formula; space group; case; lab value; theory; result
Ca₂GeAl; No. 63; -; -; hybrid DFT (HSE06); heat of formation -0.4 eV/atom
AlB2-type MnB₂; -; -; ordered moment 2.6 μB (for Mn, 77 K); rSCAN; "mean density of states in a window of roughly ±0.4 eV centred on EF 0.147 states/eV per atom; largest local spin magnetic moment μ_spin 3.026 Bohr magnetons"
Eu₂Pd₄AsP₃; No. 38; -; -; hybrid DFT (HSE06); calculated VBM–CBM gap 0.0 eV
In3Al2P4Sb; R3m; -; -; DFT (r2SCAN); atomic volume 25 Å3/atom
L10 MnAl; -; +1% uniaxial deformation along [100]; unstrained MnAl (τ, P4/mmm): ordered moment 1.94 μB (for Mn); BEEF-vdW; "mean density of states in a window of roughly ±0.2 eV centred on EF 0.548 states/eV per atom; average vF 4.553 10⁵ m/s; spin polarisation in the vicinity of the Fermi level -41.83 %; largest local spin magnetic moment μ_spin 2.381 Bohr magnetons; E_strained − E_unstrained 0.768 meV/atom; stress along the uniaxial loading direction (positive for tension) 1.930 GPa"
CuPS₃; No. 136; P = 6 GPa; -; r2SCAN+D4; static dielectric constant κ 9
Al₂SeSCl₂; No. 6; -; -; r2SCAN+D3(BJ); "highest zone-center phonon frequency of the computed cell 578.6 cm⁻¹; ΔH_mix relative to AlSCl (P3m1) and AlSeCl (P3m1) 2.697 meV/atom"
BaSrCa₂O₄; No. 123; -; -; SevenNet-0 (machine-learned potential); heat of formation -2.7 eV/atom